DFT (r2SCAN) run on Al3Mg2Pd in P63/mmc, hexagonal finished: maximum ρλ over the transport axes = 17.1 ×10⁻¹⁶ Ω m²
DFT (r2SCAN) run on Br3ClSe in Pmn21, orthorhombic finished: electronic band gap at the r2SCAN level without SOC = 1.70 eV
DFT (r2SCAN) run on PtRh2Ta in P4/mmm, tetragonal finished: bulk modulus = 289 GPa
r2SCAN+U run on Mn2ScTaO6 in P21/c finished: bulk modulus = 181 GPa
r2SCAN + spin-orbit coupling run on BrCaO2Sb in P21/m, monoclinic finished: r2SCAN+SOC band gap = 3.54 eV
r2SCAN+rVV10 run on BaCoSb2 in Cmcm, orthorhombic finished: principal EFG component Vzz at the Ba site = -1.44 ×10²¹ V/m², EFG asymmetry parameter η at the Ba site = 0.97, absolute value of the nuclear quadrupole coupling constant of barium = 8.23 MHz, highest pure quadrupole resonance frequency of barium = 4.71 MHz, principal EFG component Vzz at the Co site = -2.80 ×10²¹ V/m², EFG asymmetry parameter η at the Co site = 0.39
DFT (r2SCAN) run on B4Ba2Pt5 in C2/m, monoclinic finished: intraband plasma frequency = 3.13 eV, rms electron group velocity at EF = 5.36 ×10⁵ m/s, ρ0 × λ = 28.8 ×10⁻¹⁶ Ω m², ħω_p,min = 2.06 eV, largest intraband plasma frequency = 3.63 eV, ρλ product along the best axis = 21.3 ×10⁻¹⁶ Ω m²
DFT (r2SCAN) run on NiPt2Se4 in Fd-3m, cubic finished: theoretical fundamental gap including spin–orbit effects = 0.00 eV
DFT (r2SCAN) run on Zr6Ir7Al16 in Fm-3m finished: dNN(Ir–Al) = 2.51 Å, dNN(Zr–Al) = 2.86 Å
hybrid DFT (HSE06) run on F3NaPb in R3c, rhombohedral finished: theoretical band gap Eg = 5.7 eV
r2SCAN shifted to the HSE06 gap run on NpO6Sr2Y in P21/c, monoclinic finished: refractive index in the long-wavelength limit = 1.93, electronic dielectric constant = 3.71, n at 589 nm = 1.96, birefringence in the long-wavelength limit = 0.021, refractive-index anisotropy at 589 nm = 0.024, V-number = 39
DFT (r2SCAN) run on C3Mn7 in Pnma, orthorhombic finished: electronic DOS at the Fermi energy = 0.51 per eV per atom
DFT (r2SCAN) run on TiRuC in P-62m finished: real part of the dielectric function at 633 nm = 21, ε2 at 633 nm = 25
DFT (r2SCAN) run on CsNaO3Ti in Cmcm, orthorhombic finished: ⟨V_Bader⟩(Cs) = 31.0 Å3, ⟨V_Bader⟩(Na) = 8.4 Å3, ⟨V_Bader⟩(Ti) = 7.6 Å3, ⟨V_Bader⟩(O) = 15.9 Å3
DFT (r2SCAN) run on Ir2Ni2Rh7 in P-1, triclinic finished: elastic tensor component C45 = -23.0 GPa, elastic tensor component C46 = 16.0 GPa, elastic tensor component C56 = -5.0 GPa
DFT (r2SCAN) run on AgMnPd2 in I4/mmm, tetragonal finished: small-sphere absorption in water over the 400–700 nm range = 13 μm²/μm³, small-sphere absorption in water over the 700–1350 nm range = 6.0 μm²/μm³